{"compound": "(In, H) co-doped rutile TiO2 (2 Ti-site In and 2 interstitial H in 8 f.u.)", "system": "lowest arrangement found, stress-free, space group Ima2, the ideal rutile cell's axes a ≤ b, single domain at 0 K and fixed strain", "method": "LDA", "remark": "the same calculation in r2SCAN+rVV10 missed its lab check; undoped rutile TiO2 comes out much too soft", "ε_r along c between E = −1 and +1 MV/cm": 41.2, "field-induced polarization at 1 MV/cm along the c axis [μC/cm²]": 3.56, "energy storage density at 1 MV/cm along c [J/cm³]": 1.78}
{"compound": "Sr-doped rock-salt MgO (2 Sr replacing Mg in 16 formula units)", "system": "one quasi-random cell, stress-free, space group Fmmm, pseudocubic axes a ≤ b ≤ c, single domain at 0 K and fixed strain", "method": "LDA", "remark": "not checked against measurements; r2SCAN+rVV10 misses the rise in permittivity seen in real (Be,Mg)O films", "ε_r along c between E = −1 and +1 MV/cm": 18.5, "field-induced polarization at 1 MV/cm along the c axis [μC/cm²]": 1.55, "energy storage density at 1 MV/cm along c [J/cm³]": 0.77}
{"compound": "anatase TiO2", "system": "(001) film at +3% biaxial strain, space group P41212, the ideal anatase cell's axes a ≤ b, single domain at 0 K and fixed strain", "method": "LDA", "remark": "the same calculation in r2SCAN+rVV10 missed its lab check", "large-signal out-of-plane permittivity over ±1 MV/cm": 28.1, "out-of-plane polarization change ΔP_⊥ under an applied field of 1 MV/cm [μC/cm²]": 2.40, "dielectric energy storage density under a field of 1 MV/cm perpendicular to the film [J/cm³]": 1.21}
{"compound": "coherent rutile TiO2/SiO2 multilayer with periodic (101) stacking", "system": "1 and 3 cation planes in turn, stress-free, space group P21, the ideal rutile cell's axes, single domain at 0 K and fixed strain", "method": "LDA", "remark": "the same calculation in r2SCAN+rVV10 missed its lab check; functionals disagree on how polar it is; the cell is polar, so this may be a frozen ferroelectric's response; undoped rutile TiO2 comes out much too soft", "ε_r (E ⊥ layers, between ±1 MV/cm)": 15.8, "induced polarization P_ind (1 MV/cm, E ⊥ layers) [μC/cm²]": 1.31, "capacitive energy density with an electric field of 1 MV/cm across the layers [J/cm³]": 0.65}
{"compound": "perovskite SrTiO3 with 2 Zr for Ti in 8 formula units", "system": "one quasi-random cell, stress-free, space group Cmc21, pseudocubic axes a ≤ b ≤ c, single domain at 0 K and fixed strain", "method": "LDA", "remark": "the same calculation in r2SCAN+rVV10 missed its lab check; the cell is polar, so this may be a frozen ferroelectric's response; its symmetry isn't settled; omits the quantum motion that keeps real SrTiO3 non-polar", "ε_r along b between E = −1 and +1 MV/cm": 166, "change in polarization along b on applying 1 MV/cm [μC/cm²]": 14.57, "volumetric capacitive energy density at 1 MV cm⁻¹ along b [J/cm³]": 4.33}
{"compound": "(111) superlattice composed of the perovskites SrTiO3 and SrHfO3", "system": "alternating 3 and 1 cation layers, zero-stress cell, space group P-1, pseudocubic axes a ≤ b ≤ c, single domain, 0 K, constant strain", "method": "LDA", "remark": "the same calculation in r2SCAN+rVV10 missed its lab check; omits the quantum motion that keeps real SrTiO3 non-polar", "ε_r (E ⊥ layers, between ±1 MV/cm)": 96.1, "induced polarization P_ind (1 MV/cm, E ⊥ layers) [μC/cm²]": 8.42, "capacitive energy density with an electric field of 1 MV/cm across the layers [J/cm³]": 4.14}
{"compound": "In-doped, O-deficient anatase TiO2 (2 In_Ti + 1 V_O in 12 f.u.)", "system": "energetically most favorable arrangement found, stress-free cell (P1), referred to ideal anatase axes with a ≤ b, mechanically clamped single-domain response at 0 K", "method": "PBEsol", "remark": "the same calculation in r2SCAN+rVV10 missed its lab check", "effective dielectric constant along the a axis over a ±1 MV/cm field range": 40.9, "induced dipole moment per unit volume along a at 1 MV/cm (stiffer bias polarity) [μC/cm²]": 3.45, "energy storage density at 1 MV/cm along the a axis, in the stiffer sense [J/cm³]": 1.70, "P_ind at 1 MV/cm along the more polarizable of +a and −a [μC/cm²]": 3.62, "W_st (1 MV/cm, E ∥ a, softer sense) [J/cm³]": 1.81}
{"compound": "TiO2:Y (rutile, 2 Y_Ti + 1 V_O in 8 f.u.)", "system": "most stable of the arrangements considered, (110) epilayer, 0% equibiaxial strain, symmetry Imm2, ideal rutile lattice directions (a ≤ b), one domain at 0 K, strain held constant", "method": "PBEsol", "remark": "the same calculation in r2SCAN+rVV10 missed its lab check; for one orientation of the dopants; undoped rutile TiO2 comes out much too soft", "large-signal out-of-plane permittivity over ±1 MV/cm": 14.1, "out-of-plane polarization change ΔP_⊥ under an applied field of 1 MV/cm [μC/cm²]": 1.16, "dielectric energy storage density under a field of 1 MV/cm perpendicular to the film [J/cm³]": 0.58}